Computed values

Within harmonic transition-state theory on r2SCAN+rVV10//rev-vdW-DF2, (CH3)3CNH2* dissociation to CH3C(CH2)(CH3)NH2* and H* on the PhEt-covered Mo(110) surface (1.7 PhEt/nm²) (1.75 nm² cell, PhEt: ethylbenzene) (remark: the same calculation in rev-vdW-DF2 missed its lab check on clean surfaces' barriers; the layer rearranges into a higher form than its reference, and a lower one may exist; the search may have missed a lower arrangement of the layer; may be too fast, as any rise to the separated fragments isn't counted) is found to have a log10 of the forward rate constant in s⁻¹ (200 °C) of 4.6, a log10 of the forward rate constant in s⁻¹ (300 °C) of 5.9 and a log10 of the forward rate constant in s⁻¹ (400 °C) of 6.9. Within ωB97X-D3(BJ), gaseous GeCl2(NH2)2 is found to have a dipole moment of 1.84 D. The band of the antisymmetric Mo-Cl stretch of Cl bonded to Mo (one mode per cell) at the reacting site before the step O-MoCl4* + N2H4 → O-MoCl3(NHNH2)* + HCl (earlier: MoCl5 binds at O-H and loses Cl as HCl) on Q³ α-cristobalite SiO2(101) surface (4.9 SiOH nm⁻²) (cell area 1.6 nm²) was studied in r2SCAN+rVV10 (remark: not checked against measurements), where its infrared intensity (per cell, field normal to the surface) equals 0.4 km/mol. Within LAK on r2SCAN geometries, a Zn atom (bonded to 5 O; 2.75 Å from the defect) at interstitial H (charge -1; as H on metal; nearest metals In at 1.8 Å, Ga at 2.5 Å, Zn at 2.7 Å, In at 3.0 Å and Ga at 3.1 Å) in amorphous In-Ga-Zn oxide (In:Ga:Zn = 3:2:1) (remark: such values missed their lab check; a learned potential made the glass; usually not the lowest form at this charge) is found to have a quadrupole coupling C_Q of ⁶⁷Zn of -23.2 MHz. gaseous InCl2(SMe) (name: dichloro(methanethiolato)indium) was studied in G0W0@ωB97X-D3(BJ)//ωB97X-D3(BJ) (remark: not checked against measurements), where its binding energy of occupied level 8 (counted from the highest, with levels of like energy grouped) equals 15.6 eV, its binding energy of occupied level 9 (counted from the highest, with levels of like energy grouped) equals 20.6 eV, its binding energy of occupied level 10 (counted from the highest, with levels of like energy grouped) equals 24.2 eV, its binding energy of occupied level 11 (counted from the highest, with levels of like energy grouped) equals 24.7 eV, its binding energy of occupied level 12 (counted from the highest, with levels of like energy grouped) equals 25.9 eV and its binding energy of occupied level 13 (counted from the highest, with levels of like energy grouped) equals 25.9 eV. Within HSE06, Ir_{Si} in β-trisilicon tetranitride [P63/m] (charge 0, spin 1/2, about Cs symmetry, nucleus: N with 2 Si at 1.73 Å and 1 Ir at 2.03 Å, 2.03 Å from the atom with the most spin) is found to have a principal ¹⁴N hyperfine value (smallest in size) of -2.69 MHz, a principal ¹⁴N hyperfine value (middle in size) of -3.17 MHz, a principal ¹⁴N hyperfine value (largest in size) of 5.28 MHz and a core-polarization part of the isotropic ¹⁴N hyperfine coupling of -2.30 MHz. Within optB88-vdW on rev-vdW-DF2 geometries, an ordered monolayer of the thiol C10H5F17S (R-SH → RS* + ½ H2, R = 1H,1H,2H,2H-perfluorodecyl) on pristine (100) face of ZrN (surface density 3.18 molecules per nm², 2 in each cell) (remark: not checked against measurements) is found to have a reaction energy per molecule (from the uncoated surface and the gas, negative if favourable) of -3.03 eV. A surface Ni atom (bonded to 5 Si, and to Cl and Nb of the adsorbate; 0.3 Å above the adsorbate-free surface's top heavy atom) beside reacted NbCl5 (split into Cl3Nb (on Ni and Si), Cl (on Si) and Cl (on Ni and Si)) on bare, unpassivated NiSi(010) (space group No. 62, Pnma setting, b shortest) (coverage 0.89 × 10¹⁴ cm⁻²) was studied in PBEsol ΔSCF on r2SCAN+rVV10 geometries (remark: its lab check passed, but had no case like this; the thin slab distorts; the surface is metastable, as it has a lower form; other products may be lower), where its core-level Ni 2p3/2 binding-energy shift (relative to the substrate's own line) equals -0.87 eV.